First-principles data

Crystal, Theory, Remark, Segregation energy from its most stable site in bulk Mo (negative if bound) [eV]
O diffusion along the Σ7 (321)[-111] symmetric tilt grain boundary in bcc Mo, r²SCAN, this method missed its lab check, -2.41